Simulation summary

Crystal, Space group, System, Method, Result
Cu-In-Sn compound CuInSn, -, "(101) slab, t_film ≈ 11 Å, surface ∥ parent {111}_cubic, outermost In → Au", PBEsol, average nearest-neighbor distance 2.664 Å; vertical height h between the lowest and highest atoms 9.221 Å; shortest interatomic distance between a substituted site and the remainder of the film 2.613 Å
K6O2Se, P-31m, "(11-20) surface, 3.4 Å film", HSE06, average nearest-neighbor distance 2.549 Å; geometric slab thickness excluding atomic radii 2.694 Å; separation of the closest pair of atoms 2.462 Å
Zn₃SSe₂, "Cc, No. 9", "(010) surface plane, film thickness 5.9 Å", HSE06, average nearest-neighbor distance 2.331 Å; geometric slab thickness excluding atomic radii 4.370 Å; separation of the closest pair of atoms 2.274 Å
U-Ir-Sn compound U₂Ir₂Sn, "P4/mbm, No. 127", "(100) surface plane, film thickness 7.6 Å", PBEsol, average nearest-neighbor distance 2.754 Å; geometric slab thickness excluding atomic radii 5.922 Å; separation of the closest pair of atoms 2.693 Å
K2NiF4-type dicalcium silicate, -, "(001) surface plane, film thickness 17.4 Å", HSE06, average nearest-neighbor distance 1.952 Å; geometric slab thickness excluding atomic radii 15.22 Å; separation of the closest pair of atoms 1.783 Å
NbO, -, "(110) film, about 10 Å thick, with Sb for the outermost Nb", PBEsol, average nearest-neighbor distance 2.043 Å; vertical height h between the lowest and highest atoms 9.492 Å; shortest interatomic distance between a substituted site and the remainder of the film 2.430 Å
potassium nitrite, "P2₁/c, No. 14", "(010) surface plane, film thickness 4.8 Å", HSE06, average nearest-neighbor distance 1.596 Å; geometric slab thickness excluding atomic radii 3.166 Å; separation of the closest pair of atoms 1.235 Å
nickel dioxide, "R3̄m, No. 166", "2D sheet, 2L", HSE06+D3, average nearest-neighbor distance 1.846 Å; vertical height h between the lowest and highest atoms 6.470 Å; mean interlayer d-spacing 4.601 Å
Pt-Al compound Pt₂Al, "Pnma, No. 62", "(100) surface plane, film thickness 10.8 Å", r2SCAN, average nearest-neighbor distance 2.559 Å; geometric slab thickness excluding atomic radii 10.02 Å; separation of the closest pair of atoms 2.510 Å
Mg-Ir-Zn compound MgIrZn₂, "I4̄m2, No. 119", "(100) surface plane, film thickness 3.8 Å", r2SCAN, average nearest-neighbor distance 2.537 Å; geometric slab thickness excluding atomic radii 3.148 Å; separation of the closest pair of atoms 2.438 Å
wolframite-type MgMoO4, P2/c, "(010) surface, 11.4 Å film", HSE06, average nearest-neighbor distance 1.827 Å; geometric slab thickness excluding atomic radii 10.04 Å; separation of the closest pair of atoms 1.745 Å
In3Ga2AsSb4, Imm2, "(100) surface, 8.9 Å film", r2SCAN, average nearest-neighbor distance 2.683 Å; geometric slab thickness excluding atomic radii 7.463 Å; separation of the closest pair of atoms 2.613 Å